Task: estimate the PET-OMAD-S (machine-learned potential) result for Ge$_{2}$Si (space group C2/m).
Answer: E$_{form}$ 0.01 eV atom⁻¹